Calculated properties

Task: estimate the r²SCAN result for Cd$_2$UO$_5$ (space group #15).
Answer: average partial charge on cadmium by Bader partitioning 1.36 e, average partial charge on uranium by Bader partitioning 2.99 e and average partial charge on oxygen by Bader partitioning -1.14 e

Task: estimate the r²SCAN result for CsHB$_2$P$_2$O$_9$ (space group #14).
Answer: average partial charge on cesium by Bader partitioning 0.93 e, average partial charge on hydrogen by Bader partitioning 0.68 e, average partial charge on boron by Bader partitioning 2.46 e, average partial charge on phosphorus by Bader partitioning 3.90 e and average partial charge on oxygen by Bader partitioning -1.59 e

Q: What does r2SCAN+rVV10 give for Ag$_2$HgCl$_6$ (space group #14)?
A: The average partial charge on silver by Bader partitioning is 0.85 e, the average partial charge on mercury by Bader partitioning is 0.94 e and the average partial charge on chlorine by Bader partitioning is -0.44 e.

Q: What does r²SCAN give for CaCu$_5$ (space group #155)?
A: The average partial charge on calcium by Bader partitioning is 1.24 e and the average partial charge on copper by Bader partitioning is -0.25 e.

Task: estimate the r²SCAN result for BaSr$_2$Mg$_2$In$_2$ (space group #166).
Answer: average partial charge on barium by Bader partitioning 1.20 e, average partial charge on strontium by Bader partitioning 1.21 e, average partial charge on magnesium by Bader partitioning 0.98 e and average partial charge on indium by Bader partitioning -2.79 e

Q: What does r²SCAN give for ZrNbN$_2$ (space group #57)?
A: The average partial charge on zirconium by Bader partitioning is 1.91 e, the average partial charge on niobium by Bader partitioning is 1.62 e and the average partial charge on nitrogen by Bader partitioning is -1.77 e.

Q: What does r²SCAN give for ZnSnAsP (space group #24)?
A: The average partial charge on zinc by Bader partitioning is 0.63 e, the average partial charge on tin by Bader partitioning is 0.93 e, the average partial charge on arsenic by Bader partitioning is -0.70 e and the average partial charge on phosphorus by Bader partitioning is -0.85 e.

Q: What does r²SCAN give for Pd$_{12}$Sn$_3$Sb (space group #123)?
A: The average partial charge on palladium by Bader partitioning is -0.27 e, the average partial charge on tin by Bader partitioning is 0.86 e and the average partial charge on antimony by Bader partitioning is 0.65 e.

Q: What does r2SCAN+rVV10 give for Ba$_6$Sb$_2$AsI$_3$ (space group #12)?
A: The average partial charge on barium by Bader partitioning is 1.35 e, the average partial charge on antimony by Bader partitioning is -1.85 e, the average partial charge on arsenic by Bader partitioning is -1.89 e and the average partial charge on iodine by Bader partitioning is -0.84 e.

Q: What does r²SCAN give for ordered Cs$_{1.5}$Rb$_{0.5}$ZnGe (space group #6)?
A: The average partial charge on cesium by Bader partitioning is 0.66 e, the average partial charge on rubidium by Bader partitioning is 0.71 e, the average partial charge on zinc by Bader partitioning is -0.17 e and the average partial charge on germanium by Bader partitioning is -1.18 e.

Q: What does r2SCAN+U+rVV10 give for KSrMoCl$_6$ (space group #163)?
A: The average partial charge on potassium by Bader partitioning is 0.87 e, the average partial charge on strontium by Bader partitioning is 1.64 e, the average partial charge on molybdenum by Bader partitioning is 1.76 e and the average partial charge on chlorine by Bader partitioning is -0.71 e.

Q: What does r²SCAN give for Rb$_2$CdSnO$_4$ (space group #82)?
A: The average partial charge on rubidium by Bader partitioning is 0.85 e, the average partial charge on cadmium by Bader partitioning is 1.23 e, the average partial charge on tin by Bader partitioning is 2.31 e and the average partial charge on oxygen by Bader partitioning is -1.31 e.

Q: What does r²SCAN give for La2AuS4 (space group P21/c)?
A: The average partial charge on lanthanum by Bader partitioning is 1.92 e, the average partial charge on gold by Bader partitioning is 0.02 e and the average partial charge on sulfur by Bader partitioning is -0.96 e.

Task: estimate the r²SCAN result for Pt$_8$Cu$_3$B$_2$ (space group #12).
Answer: average partial charge on platinum by Bader partitioning -0.31 e, average partial charge on copper by Bader partitioning 0.36 e and average partial charge on boron by Bader partitioning 0.69 e

Task: estimate the r2SCAN+rVV10 result for C$_5$H$_{22}$B$_{11}$NSn (space group #2).
Answer: average partial charge on nitrogen by Bader partitioning -1.51 e, average partial charge on hydrogen by Bader partitioning -0.25 e, average partial charge on tin by Bader partitioning 1.14 e, average partial charge on boron by Bader partitioning 0.48 e and average partial charge on carbon by Bader partitioning 0.10 e

Task: estimate the r2SCAN+rVV10 result for SrLa$_2$Se$_4$ (space group #227).
Answer: average partial charge on strontium by Bader partitioning 1.55 e, average partial charge on lanthanum by Bader partitioning 1.88 e and average partial charge on selenium by Bader partitioning -1.33 e